{"formula": "a-In–Ga–Zn–O with cation ratio In:Ga:Zn = 2:1:1", "case": "H atom (neighbours Zn at 1.68 Å (which has 4 O), Ga at 1.73 Å (3 O), In at 2.30 Å (5 O); nearest O at 2.40 and 2.41 Å) at an O vacancy holding one H (charge -1; as H on metal; the missing O was bonded to 1 In, 1 Ga and 1 Zn; nearest metals Ga at 1.5 Å, In at 1.9 Å, Zn at 2.4 Å, Ga at 3.4 Å and Ga at 3.6 Å)", "xc": "DFT (r2SCAN)", "remark": "such values missed their lab check, which had only other elements; a learned potential made the glass; it may ionize in a larger cell; metals trap two of the electrons, and in HSE06 such forms are almost never as stable as charge +1", "C_Q(²H) [MHz]": 0.069, "asymmetry parameter of the nuclear quadrupole interaction": 0.34}
{"formula": "a-In–Ga–Zn–O with cation ratio In:Ga:Zn = 2:1:3", "case": "H atom (of a hydroxyl; nearest O at 1.010 and 1.49 Å; its O has Zn at 2.00 Å (which has 4 O), In at 2.16 Å (6 O), In at 2.29 Å (5 O)) at interstitial H (charge -1; as a hydroxyl; nearest metals Zn at 2.5 Å, Zn at 2.6 Å, Zn at 2.6 Å, Ga at 2.7 Å and In at 2.7 Å)", "xc": "DFT (r2SCAN)", "remark": "such values missed their lab check, which had only other elements; a learned potential made the glass; it may ionize in a larger cell; metals trap two of the electrons, and in HSE06 such forms are almost never as stable as charge +1", "C_Q(²H) [MHz]": 0.170, "asymmetry parameter of the nuclear quadrupole interaction": 0.01}
{"formula": "a-In–Ga–Zn–O with cation ratio In:Ga:Zn = 2:3:1", "case": "H atom (neighbours Ga at 1.67 Å (which has 3 O), In at 1.82 Å (3 O); nearest O at 2.62 and 2.67 Å) at an O vacancy holding one H (charge +1; as H on metal; the missing O was bonded to 2 In and 1 Ga; nearest metals Ga at 1.9 Å, In at 1.9 Å, In at 2.5 Å, Ga at 2.9 Å and Zn at 3.0 Å)", "xc": "DFT (r2SCAN)", "remark": "such values missed their lab check, which had only other elements; a learned potential made the glass", "C_Q(²H) [MHz]": 0.097, "asymmetry parameter of the nuclear quadrupole interaction": 0.09}
{"formula": "amorphous indium-zinc oxide (1:5 In:Zn)", "case": "H atom (of a hydroxyl; nearest O at 1.006 and 1.64 Å; its O has Zn at 1.97 Å (which has 4 O), Zn at 2.13 Å (4 O), In at 2.30 Å (5 O)) at interstitial H (charge -1; as a hydroxyl; nearest metals Zn at 2.3 Å, Zn at 2.3 Å, Zn at 2.5 Å, Zn at 2.5 Å and In at 2.6 Å)", "xc": "DFT (r2SCAN)", "remark": "such values missed their lab check, which had only other elements; a learned potential made the glass; it may ionize in a larger cell; metals trap two of the electrons, and in HSE06 such forms are almost never as stable as charge +1", "C_Q(²H) [MHz]": 0.176, "asymmetry parameter of the nuclear quadrupole interaction": 0.05}
{"formula": "amorphous indium-gallium oxide (3:1 In:Ga)", "case": "H atom (of a hydroxyl; nearest O at 0.987 and 1.56 Å; its O has Ga at 1.99 Å (which has 6 O), In at 2.13 Å (4 O)) at interstitial H (charge -1; as a hydroxyl; nearest metals Ga at 2.7 Å, Ga at 2.7 Å, In at 2.8 Å, In at 2.8 Å and Ga at 3.2 Å)", "xc": "HSE06 on r2SCAN geometries", "remark": "such values missed their lab check, which had only other elements; a learned potential made the glass; metals trap two of the electrons, and in HSE06 such forms are almost never as stable as charge +1; includes a lasting rearrangement of the glass", "C_Q(²H) [MHz]": 0.214, "asymmetry parameter of the nuclear quadrupole interaction": 0.09}
{"formula": "amorphous In-Zn oxide (In:Zn = 2:1)", "case": "H atom (neighbours In at 1.83 Å (which has 4 O), In at 1.91 Å (5 O); nearest O at 2.88 and 2.95 Å) at an O vacancy holding one H (charge -1; as H on metal; the missing O was bonded to 3 In; nearest metals In at 1.8 Å, In at 2.0 Å, In at 3.0 Å, In at 3.5 Å and Zn at 3.5 Å)", "xc": "HSE06 on r2SCAN geometries", "remark": "such values missed their lab check, which had only other elements; a learned potential made the glass; it may ionize in a larger cell; metals trap two of the electrons, and in HSE06 such forms are almost never as stable as charge +1; includes a lasting rearrangement of the glass", "C_Q(²H) [MHz]": 0.080, "asymmetry parameter of the nuclear quadrupole interaction": 0.05}
{"formula": "a-In–Ga–Zn–O with cation ratio In:Ga:Zn = 1:2:1", "case": "H atom (of a hydroxyl; nearest O at 0.979 and 1.91 Å; its O has Zn at 1.95 Å (which has 4 O), Zn at 1.95 Å (4 O), In at 2.64 Å (4 O)) at interstitial H (charge -1; as a hydroxyl; nearest metals Zn at 2.3 Å, Zn at 2.4 Å, Ga at 2.6 Å, Zn at 2.8 Å and Ga at 3.1 Å)", "xc": "LAK on r2SCAN geometries", "remark": "such values missed their lab check, which had only other elements; a learned potential made the glass; metals trap two of the electrons, and in HSE06 such forms are almost never as stable as charge +1", "C_Q(²H) [MHz]": 0.249, "asymmetry parameter of the nuclear quadrupole interaction": 0.10}
{"formula": "a-In–Ga–Zn–O with cation ratio In:Ga:Zn = 1:3:6", "case": "H atom (of a hydroxyl; nearest O at 0.997 and 1.64 Å; its O has Zn at 2.01 Å (which has 4 O), Zn at 2.01 Å (4 O), Ga at 2.03 Å (5 O)) at interstitial H (charge +1; as a hydroxyl; nearest metals Zn at 2.3 Å, Zn at 2.4 Å, Ga at 2.5 Å, Zn at 2.6 Å and Ga at 2.7 Å)", "xc": "HSE06 on r2SCAN geometries", "remark": "such values missed their lab check, which had only other elements; a learned potential made the glass", "C_Q(²H) [MHz]": 0.197, "asymmetry parameter of the nuclear quadrupole interaction": 0.05}
{"formula": "amorphous Ga-Zn oxide (Ga:Zn = 1:5)", "case": "H atom (of a hydroxyl; nearest O at 0.970 and 2.86 Å; its O has Zn at 2.06 Å (which has 4 O), Zn at 2.14 Å (5 O), Ga at 2.15 Å (5 O)) at interstitial H (charge +1; as a hydroxyl; nearest metals Zn at 2.5 Å, Zn at 2.5 Å, Ga at 2.7 Å, Zn at 2.9 Å and Zn at 3.3 Å)", "xc": "LAK on r2SCAN geometries", "remark": "such values missed their lab check, which had only other elements; a learned potential made the glass", "C_Q(²H) [MHz]": 0.296, "asymmetry parameter of the nuclear quadrupole interaction": 0.02}
{"formula": "amorphous In-Zn oxide (In:Zn = 5:1)", "case": "H atom (of a hydroxyl; nearest O at 0.968 and 2.17 Å; its O has Zn at 2.01 Å (which has 4 O), In at 2.17 Å (5 O)) at interstitial H (charge +1; as a hydroxyl; nearest metals Zn at 2.4 Å, In at 2.7 Å, In at 2.8 Å, In at 3.0 Å and In at 3.5 Å)", "xc": "DFT (r2SCAN)", "remark": "such values missed their lab check, which had only other elements; a learned potential made the glass", "C_Q(²H) [MHz]": 0.295, "asymmetry parameter of the nuclear quadrupole interaction": 0.02}
{"formula": "amorphous gallium-zinc oxide (5:1 Ga:Zn)", "case": "H atom (of a hydroxyl; nearest O at 1.009 and 1.60 Å; its O has Ga at 1.87 Å (which has 4 O), Ga at 1.91 Å (4 O)) at interstitial H (charge +1; as a hydroxyl; nearest metals Ga at 2.4 Å, Ga at 2.5 Å, Ga at 2.5 Å, Zn at 3.0 Å and Ga at 3.1 Å)", "xc": "DFT (r2SCAN)", "remark": "such values missed their lab check, which had only other elements; a learned potential made the glass", "C_Q(²H) [MHz]": 0.172, "asymmetry parameter of the nuclear quadrupole interaction": 0.07}
{"formula": "amorphous In-Ga oxide (In:Ga = 1:5)", "case": "H atom (of a hydroxyl; nearest O at 0.964 and 2.39 Å; its O has Ga at 1.97 Å (which has 5 O), Ga at 2.10 Å (5 O), Ga at 2.23 Å (5 O)) at interstitial H (charge -1; as a hydroxyl; nearest metals Ga at 2.6 Å, Ga at 2.6 Å, Ga at 2.7 Å, Ga at 2.8 Å and Ga at 3.0 Å)", "xc": "DFT (r2SCAN)", "remark": "such values missed their lab check, which had only other elements; a learned potential made the glass; metals trap two of the electrons, and in HSE06 such forms are almost never as stable as charge +1; includes a lasting rearrangement of the glass", "C_Q(²H) [MHz]": 0.301, "asymmetry parameter of the nuclear quadrupole interaction": 0.03}
{"formula": "amorphous Ga-Zn oxide (Ga:Zn = 1:1)", "case": "H atom (of a hydroxyl; nearest O at 1.007 and 1.60 Å; its O has Zn at 1.99 Å (which has 4 O), Zn at 2.03 Å (4 O), Zn at 2.10 Å (4 O)) at interstitial H (charge -1; as a hydroxyl; nearest metals Zn at 2.4 Å, Zn at 2.4 Å, Zn at 2.5 Å, Zn at 2.6 Å and Ga at 2.7 Å)", "xc": "LAK on r2SCAN geometries", "remark": "such values missed their lab check, which had only other elements; a learned potential made the glass; metals trap two of the electrons; includes a lasting rearrangement of the glass", "C_Q(²H) [MHz]": 0.171, "asymmetry parameter of the nuclear quadrupole interaction": 0.01}
{"formula": "a-In–Ga–Zn–O with cation ratio In:Ga:Zn = 1:1:2", "case": "H atom (neighbours Zn at 1.61 Å (which has 3 O), Ga at 1.72 Å (4 O); nearest O at 2.29 and 2.53 Å) at an O vacancy holding one H (charge -1; as H on metal; the missing O was bonded to 1 In, 1 Ga and 2 Zn; nearest metals In at 1.6 Å, Ga at 1.6 Å, Zn at 2.5 Å, Ga at 2.9 Å and Zn at 2.9 Å)", "xc": "HSE06 on r2SCAN geometries", "remark": "such values missed their lab check, which had only other elements; a learned potential made the glass; metals trap two of the electrons, and in HSE06 such forms are almost never as stable as charge +1", "C_Q(²H) [MHz]": 0.067, "asymmetry parameter of the nuclear quadrupole interaction": 0.63}
{"formula": "low-density a-InGaZnO4 (ρ = 5.24 g/cm³)", "case": "H atom (neighbours Ga at 1.64 Å (which has 4 O), Zn at 1.82 Å (3 O); nearest O at 2.73 and 2.80 Å) at an O vacancy holding two H (charge 0; as two H on metals; the missing O was bonded to 1 In, 1 Ga and 1 Zn; nearest metals Ga at 1.7 Å, Zn at 2.0 Å, In at 2.6 Å, Zn at 3.0 Å and In at 3.6 Å)", "xc": "LAK on r2SCAN geometries", "remark": "such values missed their lab check, which had only other elements; a learned potential made the glass; includes a lasting rearrangement of the glass", "C_Q(²H) [MHz]": 0.073, "asymmetry parameter of the nuclear quadrupole interaction": 0.24}
{"formula": "amorphous Ga-Zn oxide (Ga:Zn = 1:2)", "case": "H atom (neighbours Zn at 1.68 Å (which has 3 O), Zn at 1.69 Å (3 O); nearest O at 2.70 and 2.91 Å) at an O vacancy holding two H (charge +2; as one H on metal and a hydroxyl; the missing O was bonded to 4 Zn; nearest metals Zn at 1.8 Å, Zn at 1.9 Å, Zn at 2.1 Å, Zn at 2.4 Å and Zn at 3.4 Å)", "xc": "LAK on r2SCAN geometries", "remark": "such values missed their lab check, which had only other elements; a learned potential made the glass", "C_Q(²H) [MHz]": 0.052, "asymmetry parameter of the nuclear quadrupole interaction": 0.70}